Calculated properties

DFT (PBEsol) gives Y2Pd3AuZn10 in Cm a mass per unit volume of 8.392 g cm⁻³, a mean nearest-neighbour (NN) spacing of 2.590 Å, a lattice parameter a of 10.52 Å, a lattice parameter b of 7.659 Å, a c-axis lattice parameter of 7.030 Å and a ∠(a, c) of the conventional cell of 109.7 °.

DFT (PBEsol) gives Mn2Pd6Ag in C2/m (remark: not the ground state; without LO-TO splitting) a maximum zone-center phonon frequency (no LO-TO splitting) of 213 cm^-1.